DFT results

When orthorhombic Cu₂MgSiSe₃S (Pmn2₁) (elements: metals) is calculated with r²SCAN+rVV10, the lowest antisite pair formation energy is 0.28 eV.

We ran r2SCAN on tetragonal ordered GaSb₀.₅P₀.₅ (P4̄m2) and found that its lowest antisite pair formation energy is 1.85 eV.

When tetragonal Zr₄PtSi (P4/mcc) is calculated with r2SCAN, the lowest antisite pair formation energy is 0.19 eV.

We ran r2SCAN on tetragonal CsNaS (P4/nmm) and found that its lowest antisite pair formation energy is 1.87 eV.

We ran r2SCAN on monoclinic Cu₂HfSe₃ (Cc) (elements: metals) and found that its lowest antisite pair formation energy is 0.37 eV.

When rhombohedral Lu₃Fe₇Co₂ (R3̄m) is calculated with r2SCAN, the lowest antisite pair formation energy is -0.29 eV.

When Mn13Ge2 (P-1) is calculated with r2SCAN, the lowest antisite pair formation energy is 0.09 eV.

We ran r2SCAN on Fe2Si (P-3m1) and found that its lowest antisite pair formation energy is 0.74 eV.

When LaGe (Pnma) is calculated with r2SCAN (remark: another defect is cheaper), the lowest antisite pair formation energy is 4.86 eV.

We ran r2SCAN on tetragonal ZnGa₂Se₄ (P4̄2m) (elements: metals) and found that its lowest antisite pair formation energy is 0.23 eV.

We ran r2SCAN on rhombohedral Fe₄CoGe₂ (R3̄m) and found that its lowest antisite pair formation energy is -0.10 eV.

We ran r2SCAN on trigonal Fe₂Si₃ (P3̄m1) and found that its lowest antisite pair formation energy is 1.29 eV.

We ran r2SCAN on Mg2ZnAs2 (P3m1) and found that its lowest antisite pair formation energy is 0.08 eV.

When hexagonal ZrNiAl (P6̄2m) is calculated with r2SCAN, the lowest antisite pair formation energy is 1.41 eV.

We ran r²SCAN+rVV10 on CdSnAsP (Cc) and found that its lowest antisite pair formation energy is 0.87 eV.

We ran r2SCAN on orthorhombic MnFeGa (Pnma) and found that its lowest antisite pair formation energy is 0.30 eV.

We ran r2SCAN on trigonal CaMg₂Bi₂ (P3̄m1) (elements: metals) and found that its lowest antisite pair formation energy is 1.37 eV.

When tetragonal ZnIn₂SnP₄ (I4̄2m) is calculated with r2SCAN, the lowest antisite pair formation energy is 0.17 eV.

When monoclinic Ag₂HgGeS₄ (Pc) is calculated with HSE06, the lowest antisite pair formation energy is 0.21 eV.

When tetragonal ScCoGa₅ (P4/mmm) is calculated with r2SCAN, the lowest antisite pair formation energy is 2.19 eV.

When trigonal Mn₄FeSn₃ (P3̄1m) is calculated with r2SCAN, the lowest antisite pair formation energy is 0.15 eV.

We ran r2SCAN on monoclinic La₃RuSn (Pm) (remark: another defect is cheaper) and found that its lowest antisite pair formation energy is 1.27 eV.

When tetragonal Mn₅SiB₂ (I4/mcm) is calculated with r2SCAN, the lowest antisite pair formation energy is 1.58 eV.

We ran r2SCAN on triclinic Mn₄Fe₃Ga₂ (P1̄) and found that its lowest antisite pair formation energy is -0.03 eV.